* clean (100) surface of TiN, reaction [C6H5S]* + Mo(CO)6 → [C6H5S]Mo(CO)5* + CO at a full inhibitor layer of benzenethiol (bound by PhSH → C6H5S* + ½ H2; 2.8 per nm²), surface cell area 1.78 nm²: rev-vdW-DF2//r²SCAN+rVV10 (remark: not checked against measurements) final-state energy with products adsorbed, relative to reactants at infinite separation 0.20 eV
* clean Ru(0001), reaction HfCp(NMe2)3 → Hf(C5H5)(NMe2)2* + NMe2* (HfCp(NMe2)3 = (cyclopentadienyl)tris(dimethylamido)hafnium) at a full inhibitor layer of butyltrihydroxysilane (bound by Si(nBu)(OH)3 → SiC4H11O3* + ½ H2; 5.1 per nm²), less one molecule per cell,, surface cell area 1.57 nm²: rev-vdW-DF2//r²SCAN+rVV10 (remark: not checked against measurements; from a constrained structure, not a true saddle; the reference layer relaxed to a lower form) transition-state energy relative to the separated reactants 4.83 eV, energy barrier with respect to the adsorbed state 5.44 eV, change in transition-state energy on inhibition, inhibited minus uninhibited, most favourable site on each surface 6.61 eV
* bare W(110), reaction Y(MeCp)3 → C18H20Y* + H* (by C-H scission; Y(MeCp)3 = tris(methylcyclopentadienyl)yttrium), 1.13 nm² cell, gas at 10 Pa: transition-state theory on rev-vdW-DF2//r²SCAN+rVV10 (remark: this method missed its lab check on sticking probabilities; crowded by its periodic images) log10 kr (reverse reaction, kr in s⁻¹) at 250 °C 0.9, log10 of the reactive sticking probability at 250 °C 0.0
* amorphous HfO₂ slab terminated by 6.7 F per nm², reaction [C4H9S]* + Ru(tmm)(CO)3 → [C4H9S]Ru(tmm)(CO)2* + CO (Ru(tmm)(CO)3 = tricarbonyl(trimethylenemethane)ruthenium) at a full inhibitor layer of butanethiol (bound by BuSH + F* → C4H9S* + HF; 4.2 per nm²), less one molecule per cell,, lateral cell area 1.19 nm², under 10 Pa of gas: transition-state theory on HSE06-D3(BJ)//r²SCAN+rVV10 (remark: not checked against measurements; an unconfirmed saddle; one patch of a glass that a learned potential made; the separated products may be too high; the slab has a lower form; with estimated vibrations) log10 of the site-normalised net rate (s⁻¹) at 150 °C, parallel reactions not considered -16.4, log10 of the site-normalised net rate (s⁻¹) at 250 °C, parallel reactions not considered -13.5, log10 of the site-normalised net rate (s⁻¹) at 350 °C, parallel reactions not considered -11.5
* clean Cu(111), reaction HfCp(NMe2)3 → C11H22HfN3* + H* (by C-H scission; HfCp(NMe2)3 = (cyclopentadienyl)tris(dimethylamido)hafnium) at a full inhibitor layer of thiophene (bound by thiophene → C4H3S* + ½ H2; 4.7 per nm²), lateral cell area 1.48 nm², under 10 Pa of gas: transition-state theory on r²SCAN+rVV10 (remark: not checked against measurements; a product has no bond to the surface, and might desorb; assumes that the H is carried off; with estimated vibrations) log10 of the site-normalised net rate (s⁻¹) at 150 °C, parallel reactions not considered -17.9, log10 of the site-normalised net rate (s⁻¹) at 250 °C, parallel reactions not considered -15.0, log10 of the site-normalised net rate (s⁻¹) at 350 °C, parallel reactions not considered -13.0
* amorphous SiO₂ surface with an OH density of 4.1 nm⁻², reaction [C8H17O3P]H* + MoO2Cl2 → [C8H17O3P]MoO2Cl* + HCl at a full inhibitor layer of octylphosphonic acid (bound by OctPO3H2 + OH* → PC8H18O3* + H2O; 4.1 per nm²), lateral cell area 1.45 nm², under 10 Pa of gas: transition-state theory on ωB97M-V//r²SCAN+rVV10 (remark: not checked against measurements; a chelated product may be lower; an unconfirmed saddle; one patch of a glass that a learned potential made; the separated products may be too high; the slab has a lower form; with estimated vibrations) log10 of the site-normalised net rate (s⁻¹) at 250 °C, parallel reactions not considered -4.1, log10 of the site-normalised net rate (s⁻¹) at 400 °C, parallel reactions not considered -3.2, log10 of the site-normalised net rate (s⁻¹) at 550 °C, parallel reactions not considered -2.6